formula, symmetry, case, method, cubic forces at classical thermal displacements percent of harmonic, four phonon percent of heat carrying phonons scattering, tunnelling percent of conductivity
Bi4SnSe7, P-3m1, at 300 K, r²SCAN+rVV10, 21, 7, 17
tetragonal SrAl4Sb2O12, I4/m, T = 600 K, DFT-r2SCAN, 16, 12, 26
trigonal TlMnAs3S6, P31c, T = 300 K, DFT-r2SCAN, 19, 20, 15
rock-salt titanium(III) nitride, Fm-3m, T = 600 K, DFT-r2SCAN, 18, 38, 1